Computed values

formula	case	method	remark	result
perovskite SrTiO3 with 6 Ca for Sr and 6 Hf for Ti in 8 formula units	one quasi-random cell, stress-free, space group P1, pseudocubic axes a ≤ b ≤ c, single domain at 0 K and fixed strain	r2SCAN+rVV10 with PBEsol's Born charges and ε∞	not checked against measurements; the perovskite cell's tilts and polarity may come from its cation order; the cell is polar, so this may be a frozen ferroelectric's response; omits the quantum motion that keeps real SrTiO3 non-polar	permittivity between fields of ±1 MV/cm (along a) 45.1; polarization induced by 1 MV/cm (along a, in the stiffer sense) 3.80 μC/cm²; energy density stored at 1 MV/cm (along a, in the stiffer sense) 1.88 J/cm³; polarization induced by 1 MV/cm (along a, in the softer sense) 4.01 μC/cm²; energy density stored at 1 MV/cm (along a, in the softer sense) 2.01 J/cm³
perovskite CaTiO₃ with 1 Ti replaced by Zn and 2 Ca by La in a supercell of 8 formula units	0 K clamped monodomain response, lowest-energy atomic arrangement found, zero-stress geometry in P1, axes apc ≤ bpc ≤ cpc	PBEsol	the same calculation in r2SCAN+rVV10 missed its lab check; the perovskite cell's tilts and polarity may come from its cation order; the cell is polar, so this may be a frozen ferroelectric's response; r2SCAN+rVV10 overestimates undoped CaTiO3's permittivity	permittivity between fields of ±1 MV/cm (along a) 137; polarization induced by 1 MV/cm (along a, in the stiffer sense) 11.94 μC/cm²; energy density stored at 1 MV/cm (along a, in the stiffer sense) 5.00 J/cm³; polarization induced by 1 MV/cm (along a, in the softer sense) 12.07 μC/cm²; energy density stored at 1 MV/cm (along a, in the softer sense) 4.94 J/cm³
Sb-doped rutile TiO₂ (4 Sb on Ti sites and 1 Ti vacancy per 12 formula units)	lowest arrangement found, stress-free, space group Pmm2, the ideal rutile cell's axes a ≤ b, single domain at 0 K and fixed strain	LDA	the same calculation in r2SCAN+rVV10 missed its lab check; the rutile cell can't hold a distortion that may lower it; the cell is polar, so this may be a frozen ferroelectric's response; undoped rutile TiO2 comes out much too soft	permittivity between fields of ±1 MV/cm (along b) 68.1; polarization induced by 1 MV/cm (along b) 5.94 μC/cm²; energy density stored at 1 MV/cm (along b) 2.73 J/cm³
Ba-alloyed SrTiO₃ perovskite with 4 Ba on the Sr sublattice per 8 formula units	one quasi-random cell, (111) film at -2% biaxial strain, space group Cc, pseudocubic axes a ≤ b ≤ c, single domain at 0 K and fixed strain	PBEsol	the same calculation in r2SCAN+rVV10 missed its lab check; functionals disagree on whether it's polar; for one orientation of the dopants; seems to include a switch that may be irreversible; the cell is polar, so this may be a frozen ferroelectric's response; omits the quantum motion that keeps real SrTiO3 non-polar	permittivity between fields of ±1 MV/cm (normal to the film) 352; polarization induced by 1 MV/cm (normal to the film, in the stiffer sense) 8.12 μC/cm²; energy density stored at 1 MV/cm (normal to the film, in the stiffer sense) 3.65 J/cm³
BaO in the rock-salt structure with Ca occupying 4 of the 16 Ba sites in the cell	single-domain crystal at 0 K modeled by one zero-stress SQS, strain held fixed, space group P1, pseudocubic lattice constants a ≤ b ≤ c	LDA	not checked against measurements; the cell is polar, so this may be a frozen ferroelectric's response	permittivity between fields of ±1 MV/cm (along a) 47.3; polarization induced by 1 MV/cm (along a, in the stiffer sense) 3.81 μC/cm²; energy density stored at 1 MV/cm (along a, in the stiffer sense) 1.82 J/cm³; polarization induced by 1 MV/cm (along a, in the softer sense) 4.39 μC/cm²; energy density stored at 1 MV/cm (along a, in the softer sense) 2.20 J/cm³
rocksalt-structured SrO/BaO superlattice with (111) interfaces	stress-free R3̄m phase, 2/2 cation-plane repeat, pseudocubic a ≤ b ≤ c, monodomain, clamped (constant strain) at 0 K	r2SCAN+rVV10 with PBEsol's Born charges and ε∞	not checked against measurements	permittivity between fields of ±1 MV/cm (normal to the layers) 27.5; polarization induced by 1 MV/cm (normal to the layers) 2.34 μC/cm²; energy density stored at 1 MV/cm (normal to the layers) 1.16 J/cm³
perovskite BaTiO₃ with 2 Ba replaced by Ca and 2 Ti by Zr in a supercell of 8 formula units	one SQS model, zero stress, Cm phase, pseudocubic setting a ≤ b ≤ c, monodomain state at 0 K, mechanically clamped	r2SCAN+rVV10 with PBEsol's Born charges and ε∞	this method missed its lab check; the field probably drives it into or near another form; the cell is polar, so this may be a frozen ferroelectric's response; its symmetry isn't settled	permittivity between fields of ±1 MV/cm (along b) 148; polarization induced by 1 MV/cm (along b, in the stiffer sense) 4.53 μC/cm²; energy density stored at 1 MV/cm (along b, in the stiffer sense) 2.18 J/cm³; polarization induced by 1 MV/cm (along b, in the softer sense) 21.49 μC/cm²; energy density stored at 1 MV/cm (along b, in the softer sense) 12.97 J/cm³
8-formula-unit perovskite SrHfO₃ cell containing 1 Mg and 1 W in place of Hf atoms	lowest-energy ordering found, zero-stress cell, space group P1̄, pseudocubic lattice parameters a ≤ b ≤ c, single domain at 0 K under fixed strain	LDA	not checked against measurements	permittivity between fields of ±1 MV/cm (along a) 36.0; polarization induced by 1 MV/cm (along a) 3.10 μC/cm²; energy density stored at 1 MV/cm (along a) 1.54 J/cm³
gadolinium- and tantalum-doped TiO₂ anatase (1 Gd and 1 Ta in place of titanium in 16 formula units)	most stable configuration found, cell and ions fully relaxed, P1 symmetry, ideal anatase axes (a ≤ b), single-domain response at fixed strain, T = 0 K	LDA	the same calculation in r2SCAN+rVV10 missed its lab check; the cell is polar, so this may be a frozen ferroelectric's response	permittivity between fields of ±1 MV/cm (along a) 72.1; polarization induced by 1 MV/cm (along a, in the stiffer sense) 5.23 μC/cm²; energy density stored at 1 MV/cm (along a, in the stiffer sense) 2.40 J/cm³; polarization induced by 1 MV/cm (along a, in the softer sense) 7.36 μC/cm²; energy density stored at 1 MV/cm (along a, in the softer sense) 2.87 J/cm³
rutile TiO2 with 1 Lu for Ti and 1 F for O in 16 formula units	lowest arrangement found, stress-free, space group Cm, the ideal rutile cell's axes a ≤ b, single domain at 0 K and fixed strain	LDA	the same calculation in r2SCAN+rVV10 missed its lab check; the rutile cell can't hold a distortion that may lower it; the cell is polar, so this may be a frozen ferroelectric's response; undoped rutile TiO2 comes out much too soft	permittivity between fields of ±1 MV/cm (along c) 278; polarization induced by 1 MV/cm (along c, in the stiffer sense) 24.05 μC/cm²; energy density stored at 1 MV/cm (along c, in the stiffer sense) 9.05 J/cm³; polarization induced by 1 MV/cm (along c, in the softer sense) 24.92 μC/cm²; energy density stored at 1 MV/cm (along c, in the softer sense) 9.52 J/cm³